First-principles data

Task: estimate the r2SCAN+rVV10 result for the band of the antisymmetric C-H stretch of CH3 bonded to C (mixed with the antisymmetric C-H stretch of CH3 bonded to N; 3 modes per cell) at the reacting site before the step (O)2Hf(NEtMe)2* + H2O → (O)2Hf(NEtMe)(OH)* + HNEtMe (earlier: Hf(NEtMe)4 binds at O-H and loses NEtMe as HNEtMe, then the grafted group loses NEtMe as HNEtMe to another O-H) on a-SiO$_2$ terminated by OH at an areal density of 4.1 nm⁻² (cell covering 1.5 square nanometres) (remark: one small patch, and a learned potential made the glass).
Answer: mean length of the stretching bonds 1.092 Å and Cartesian force constant between the bond's two atoms (along the bond) 30.1 eV/Å²

Q: What does PBEsol give for the band of the Si-H stretch of SiH bonded to three Si (2 modes per cell) at the reacting site after the step Si-H* + CoCp2 → Si-C5H5* + CoH(C5H5) on Si(100)-(2×1), with one H on each dimer atom (1.2 nm² cell) (remark: the product may have lower forms)?
A: The mean length of the stretching bonds is 1.503 Å.

Task: estimate the r2SCAN+rVV10 result for the band of the antisymmetric W-F stretch of F bonded to Ru and W (the lower in wavenumber of 2 such; one mode per cell) at the reacting site before the step WF5* → WF4* + F* (earlier: WF6 dissociates at its bond to F) on bare ruthenium (0001) substrate (cell covering 1.0 square nanometres).
Answer: mean length of the stretching bonds 2.016 Å and Cartesian force constant between the bond's two atoms (along the bond) 8.3 eV/Å²

Q: What does rev-vdW-DF2 give for the band of the O-H stretch of OH bonded to Hf (one mode per cell) at the reacting site before the step O-H* + MoF6 → O-MoF5* + HF on hydroxylated monoclinic HfO2(-111), with 2.3 terminal OH and 2.3 bridging OH per nm² (1.3 nm² cell) (remark: other bonds also changed, which the equation doesn't show)?
A: The mean length of the stretching bonds is 0.972 Å.

Q: What does PBEsol give for the band of the antisymmetric Hf-N stretch of NH2 bonded to Hf (mixed with the motion of the slab's own bonds; the higher in wavenumber of 2 such; one mode per cell) at the reacting site after the step N-H* + N-Hf(NH2)3* → (N)2Hf(NH2)2* + NH3 (earlier: HfCl4 binds at N-H and loses Cl as HCl, then NH3 replaces the grafted group's Cl with NH2, releasing HCl (three times)) on β-Si$_3$N$_4$(0001) with 6.0 NH$_2$/nm² and 6.0 NH/nm² (cell covering 1.5 square nanometres) (remark: the product may have lower forms)?
A: The mean length of the stretching bonds is 2.097 Å.

Task: estimate the r2SCAN+rVV10 result for the band of the Mo-O stretch of O bonded to Ga and Mo (the lower in wavenumber of 2 such; one mode per cell) at the reacting site after the step O-MoO2Cl* + H2O → O-MoO2(OH)* + HCl (earlier: MoO2Cl2 binds at O-H and loses Cl as HCl) on a-InGaZnO$_4$ terminated by OH at an areal density of 6.9 nm⁻² (cell covering 1.2 square nanometres) (remark: one small patch, and a learned potential made the glass; the product may have lower forms).
Answer: mean length of the stretching bonds 1.822 Å, Cartesian force constant between the bond's two atoms (along the bond) 27.9 eV/Å² and share of the named motion in the band 52 %